- ZrNiCuAl intermetallic (space group #216), (110) face, 4.3 Å film: mTASK electron affinity χ 3.31 eV
- delta-GaSe (space group P63mc), sheet, 3 layers: PBEsol+D3(BJ) electron affinity χ 3.94 eV; vs experiment: GaSe (phase not stated): electron affinity 3.35 eV